SevenNet-l3i5 (machine-learned potential) run on RbAgF2 (space group No. 166) finished: volume = 27 Å³ per atom
r2SCAN-L run on Hf3B4 (space group Immm) finished: formation energy = -0.9 eV per atom
DFT-PBEsol run on In2Ga2S5Se (space group No. 5), uniaxial strain ∥ [100]: -4.5% (remark: doubtful: the gap is so narrow that the bands may be crossed or inverted) finished: calculated band gap = 0.1 eV
DFT (r2SCAN) run on Li2LaAgI6 (space group No. 164) (remark: doubtful) finished: hole mass (harmonic mean over directions) = 2.174 m_e
DFT (r2SCAN) run on Sr5CaO6 (space group No. 12) (remark: without LO-TO splitting) finished: highest zone-center phonon frequency = 443 cm⁻¹
DFT (r2SCAN) run on MgScZn (space group No. 189) finished: density of states within about 0.2 eV of the Fermi level = 0.595 states/eV per atom, shear modulus (Hill average) = 40.14 GPa, Young's modulus (Hill average) = 99.95 GPa, elastic constant C11 = 117.0 GPa, elastic constant C12 = 26.39 GPa, elastic constant C13 = 56.51 GPa
DFT (LDA) run on NbW (space group No. 65), at 7.5 GPa finished: density of states within about 0.2 eV of the Fermi level = 0.580 states/eV per atom, mean Fermi velocity = 8.028 10⁵ m/s
TASK run on Sc2AuIn (space group P4/mmm), at 0.5 GPa (remark: doubtful) finished: mean Fermi velocity = 4.761 10⁵ m/s
HISS run on ZrHfSn (space group P4/nmm) finished: calculated band gap = 0.0 eV
SevenNet-0 (machine-learned potential) run on NaSrZnBi (space group No. 216), same cell size and shape as NaSrHgBi (remark: without LO-TO splitting) finished: highest zone-center phonon frequency = 111 cm⁻¹
OFR2 run on hexagonal CoNiP (space group No. 189) finished: calculated band gap = 0.0 eV
DFT (LDA) run on PbSO (space group No. 18) finished: volume = 20 Å³ per atom
DFT (r2SCAN) run on HfTa2WO10 (space group No. 75), same cell size and shape as HfV2WO10 (remark: without LO-TO splitting) finished: highest zone-center phonon frequency = 1013 cm⁻¹
DFT-PBEsol run on CaCdSn3O8 (space group Cm), on the lattice of SrCaSn3O8 finished: static dielectric constant = 12
MACE-MPA-0 (machine-learned potential) run on ScZrAuZn (space group No. 99) finished: bulk modulus = 91 GPa
PET-MAD-S 1.6 (machine-learned potential) run on tetragonal double perovskite barium yttrium tantalate finished: lowest optical phonon at the zone centre (negative if imaginary) = -39.82 cm⁻¹